When W2MoReSe8 (Pm, #6) is calculated with rev-vdW-DF2, the calculated E_g is 0.00 eV.